DFT results

Mn4FeZnN2 in P-6m2 | r2SCAN | E_form: -0.3 eV/atom